Calculated properties

We ran PBE on monoclinic GeO6Zr2 [#5] and found that its V/N is 21.6 A^3/atom.
When orthorhombic NaO4VY [#57] is calculated with r2SCAN, the net magnetic moment μ is 0.00 Bohr magnetons per atom.
When rock-salt BaTe (+2.4% uniaxial strain parallel to [001]) is calculated with PET-OMat-S (machine-learned potential), the strain energy E_s is 4.476 meV atom⁻¹ and the stress along the uniaxial loading direction (positive for tension) is 1.274 GPa.
We ran PBE on rhombohedral CSeTiZn [#160] (at the lattice parameters of ZnTiCS) and found that its second-order elastic constant C33 is 164.3 GPa and its second-order elastic constant C44 is 11.74 GPa.
We ran LDA on orthorhombic InN4Y3 [#65] and found that its formation energy per atom is -1.58 eV/atom.
We ran PBE on trigonal HgMnS2 [#156] (remark: not the ground state) and found that its minimum optical phonon frequency ω_min at the Γ point (imaginary modes negative) is 36.22 cm-1.
We ran PBEsol on orthorhombic GeO8Si3 [#71] ([010]–[001] shear strain: +1.5%) and found that its theoretical direct band gap is 3.359 eV.
We ran PET-MAD-S 1.6 (machine-learned potential) on cubic Cs2F6LaNa [#225] (remark: without LO-TO splitting) and found that its highest-frequency Γ mode without LO–TO splitting is 459 cm-1.